According to r2SCAN ΔSCF on r2SCAN+rVV10 geometries, a surface Zn atom (bonded to H and 3 O; 0.1 Å above the adsorbate-free surface's top heavy atom) beside reacted Si2H6 (split into H4Si2 (on O and Zn) and 2 × H (on Zn)) on wurtzite (B4) ZnO with a bare (10-10) surface (areal coverage of 0.75 per square nanometer) (remark: its lab check passed, but had no case like this; other products may be lower) has a Zn 2p3/2 chemical shift referenced to the substrate's own Zn 2p3/2 line of 0.86 eV, a Zn 2p3/2 initial-state shift vs. the substrate line of 0.97 eV and a screening component of the substrate-referenced zinc 2p3/2 binding-energy shift of -0.11 eV.